Calculated properties

## Ge2 S5 Se5 Sn3 (Cm), free-standing 2D crystal, 2 layers
HSE06+D3(BJ) results
theoretical band gap: 0.94 eV

## Ca5 In1 (P4/mmm), neutral missing Ca atom (site 3 of 3), 24-atom cell, Ca-rich
PET-OMAD-S (machine-learned potential) results
formation energy: 0.95 eV

## Bi1 Br6 Li2 Na1 (R3)
r2SCAN results
lattice constant a: 7.104 Å
lattice constant c: 19.39 Å

## Ag3 Pd1 (Pmmn), neutral Ag-on-Pd antisite defect, 32-atom cell, Pd-rich
r2SCAN results
formation energy: 0.35 eV

## Zr3AlN2 (P63/mmc), O substituting for N, 1 in 12
r2SCAN results
substitution energy: -1.58 eV

## BaAg2Zn2 (I4/mmm)
PET-MAD-S 1.6 (machine-learned potential) results
lowest optical phonon at the zone centre (negative if imaginary): 51.42 cm⁻¹

## Cr1 I1 Se1 (P2_1/m), Sb substituting for Se, 1 in 8
rVV10 results
substitution energy: 1.84 eV

## Mg1 O4 Zn3 (Cmmm), neutral missing O atom (next to 1 Mg and 5 Zn), 32-atom cell, from the pure elements
AM05 results
remark: doubtful: it includes the strain energy of another functional's geometry
formation energy: 4.88 eV